DFT results

Calculations on monoclinic Ti4CN3 [C2/m] with PET-OMat-S (machine-learned potential) yield a formation enthalpy of -1.58 eV atom⁻¹.
With r²SCAN+rVV10, we obtain for hexagonal CaZnGeBi2 [P-6m2] a formation enthalpy of -0.13 eV atom⁻¹.
Calculations on CoTe [P63/mmc] with PBE (remark: doubtful) yield a formation enthalpy of 0.03 eV atom⁻¹. As measured, it has a formation enthalpy of -38 kJ/mol (298 K).
Calculations on HfZrCl8 [P2] with PBE+D3(BJ) yield a formation enthalpy of -1.96 eV atom⁻¹.